{"formula": "MgSeTe₂Zn₂", "sg": "#156", "xc": "DFT (PBEsol)", "cell volume per atom [A^3/atom]": 27.6}
{"formula": "W2IrRh", "sg": "Cmmm", "xc": "DFT-LDA", "E_form [eV/atom]": -0.26}
{"formula": "CuBS2", "sg": "I-42d", "case": "+3% uniaxial strain along [001]", "xc": "DFT (PBEsol)", "average transverse strain [%]": -0.960}
{"formula": "potassium lutetium sulfide KLuS₂", "sg": "#166", "xc": "DFT (PBEsol)", "E_form [eV/atom]": -1.88}
{"formula": "BrCs₂F₅KMo", "sg": "#107", "case": "(001) in-plane biaxial strain of -3%", "xc": "r2SCAN meta-GGA", "net spin moment [μ_B/atom]": 0.30}
{"formula": "Sc-Co-Sn compound ScCo₂Sn", "sg": "#225", "case": "at a pressure of 5 GPa", "xc": "HSE06 hybrid DFT", "remark": "doubtful; without LO-TO splitting", "highest-frequency Γ mode without LO–TO splitting [1/cm]": 276}
{"formula": "potassium gadolinium telluride KGdTe₂", "sg": "#166", "xc": "HSE06 hybrid DFT", "largest local magnetic moment (spin contribution) [Bohr magnetons]": 7.069}
{"formula": "Cu-Al compound CuAl₄", "sg": "#166", "xc": "EAM (force field)", "single-crystal elastic constant C44 [GPa]": 29.64, "νH": 0.336, "longitudinal wave velocity of the polycrystalline aggregate [km s⁻¹]": 5.958, "polycrystalline transverse sound velocity [km s⁻¹]": 2.959, "ΘD (elastic) [K]": 394.5}